rev-vdW-DF2 run on RuCl2(CO)3 adsorbed on Ru(0001) precovered with 3.9 CH3 per nm², 1.02 nm² cell (remark: it may split as it lands) finished: shortest Ru-Ru bond length at the adsorbate/surface interface = 2.67 Å, shortest C-Ru distance (adsorbate C, surface Ru) = 2.05 Å, shortest Cl-Ru distance (adsorbate Cl, surface Ru) = 2.43 Å, maximum Ru–C bond distance in the adsorbate = 2.06 Å, maximum C–O bond distance in the adsorbate = 1.20 Å, maximum Ru–Cl bond distance in the adsorbate = 2.79 Å